First-principles data

- the gas-phase dissociative ionization e⁻ + ScBr → Sc + Br⁺ + 2 e⁻: r2SCAN-D4//ωB97X-D3(BJ) (remark: not checked against measurements; includes a large, rough spin-orbit shift; a ground state's spin is unsure) thermodynamic energy threshold E_thr at 0 K 16.19 eV
- O-site Cl dopant in amorphous InGaZnO (In/Ga/Zn = 5/1/6), mean over sites: HSE06 hybrid DFT (remark: a learned potential made the glass; not checked against measurements; some sites trap no further electrons; some of its traps are shallow in r2SCAN, and may ionise in a larger cell) (+/−) CTL below the CBM -0.94 eV
- bare W(110), O atom (bonded to 3 W of the surface) of the adsorbed product of the step MoO2Cl2 → MoOCl2* + O*, coverage 0.88 per nm²: RPBE ΔSCF on r2SCAN+rVV10 geometries (remark: not checked against measurements; the product may have lower forms) ΔE_B(O 1s) relative to Mo-bonded O in MoO2Cl2 gas with the surface's pre-adsorption work function added -3.01 eV
- Zr2InC MAX phase in P63/mmc, r2SCAN structure: r2SCAN meta-GGA ballistic conductance per unit area across the (0001) plane 0.134 ×10¹⁵ S/m², ballistic conductance per unit area across the (10-10) plane 0.420 ×10¹⁵ S/m², ballistic conductance per unit area across the (11-20) plane 0.398 ×10¹⁵ S/m², ballistic conductance per unit area across the (10-11) plane 0.414 ×10¹⁵ S/m²
- gas-phase dissociation C3F8 → n-C3F7 + F, parent molecule: octafluoropropane: ωB97M-V//ωB97X-D3(BJ) (remark: not checked against measurements) D_0 5.32 eV
- thermal atomic layer deposition of ruthenium on Ru(0001) from sequential pulses of ruthenocene, O3 and H2, doses: 10 Pa for 2 s then 100 Pa for 10 s then 100 Pa for 10 s, with 5 s purges: a mean-field microkinetic model on r2SCAN+rVV10//rev-vdW-DF2 (worse than guessing on published processes) (remark: this model missed its lab check; the model has no sink for the precursor's carbon, so any that stays limits growth; no growth of Ru, with solid RuO2 favoured; that may be false, as this functional puts deposition too far uphill) net growth per cycle (GPC) of Ru at 100 °C 0.00 atoms/nm²
- substitutional Cu on the Ta site 3.3 Å below the N-terminated ε-TaN(10-11) surface: BEEF-vdW on rescaled rev-vdW-DF2 geometries (remark: the same calculation in rev-vdW-DF2 missed its lab check on pure metals) formation energy of substitutional Cu on the Ta site (referenced to the elemental solids) 3.60 eV
- α-quartz O2Si, F_{O}-F_{O} complex, charge +1, spin 1/2, about C1 symmetry, nucleus: Si with 2 O at 1.58 Å and 2 F at 1.59 to 1.86 Å, 2.84 Å from the atom with the most spin: HSE06 hybrid DFT (remark: this charge is never the stable one) net unpaired spin inside the atomic Voronoi polyhedron 0.208 electrons, s-orbital spin population in the atom's PAW sphere 0.016 electrons, local p-channel spin population (PAW-sphere projection) 0.032 electrons, N_d↑ − N_d↓ in the atom's PAW sphere 0.021 electrons